First-principles data

Ca2VO3 (C2/m) was studied in r²SCAN+U, where its theoretical least direct gap equals 2.70 eV.

theta-Al2O3 (C2/m) was studied in r²SCAN+rVV10, where its density equals 3.64 g/cm³, its energy above competing phases equals 30 meV/atom and its cohesive energy equals 6.55 eV/atom. When it is measured, the density is 3600 kg/m³ (θ, approximate value). When Al2O3 (corundum, R-3c) is measured, the cohesive energy is 731 kcal/mol, or 6.34 eV per atom.

Within DFT (HSE06), V3MoO6 (R3) is found to have a band gap of the HSE06 run from which G0W0 starts of 1.95 eV.

Within r2SCAN, Pr₂Mn₃CoGe₄ (P4̄m2, tetragonal) is found to have a formation energy of -0.59 eV per atom.

Within r²SCAN+U, PtCrSbO₆ (P4₂nm, tetragonal) is found to have a shear modulus of 102 GPa and a Young's modulus of 267 GPa.

C9H11O2N3S (Cc) was studied in r²SCAN+D4, where its shear modulus equals 6 GPa and its Young's modulus equals 16 GPa.

NbNi₁₅Sb₄ (C2/m, monoclinic) was studied in r2SCAN, where its formation energy equals -0.12 eV per atom.

The (001) surface of KAgSe2 (Pmmm) was studied in r²SCAN+rVV10, where its surface energy equals 0.31 J/m².

The (213) surface of Cu3AsTe4 (I-42m) was studied in r2SCAN, where its surface energy equals 0.34 J/m².

Within r2SCAN, ScV₂Ga₄(001) surface (I4/mmm, tetragonal) is found to have a work function of 3.70 eV.

Within r2SCAN, Mn₃Ge₅ (P4̄n2, tetragonal) is found to have a volume of 15.1 Å³ per atom.

Within HSE06, Be4Te3Se (I-42m) is found to have a theoretical least direct gap of 2.74 eV and a theoretical band gap with spin-orbit coupling of 2.45 eV.

Within r2SCAN, Cs₂HfS₃ (Cmcm, orthorhombic) is found to have a density of 4.44 g/cm³, an energy above competing phases of -79 meV/atom and a cohesive energy of 4.54 eV/atom.

Y₃Os (Pnma, orthorhombic) was studied in r2SCAN, where its formation energy equals -0.24 eV per atom.

Ti4CrGe3 (P-31m) was studied in r2SCAN, where its volume equals 15.3 Å³ per atom.

Ga2Si2O7 (P21/c) was studied in r2SCAN, where its shear modulus equals 71 GPa and its Young's modulus equals 181 GPa.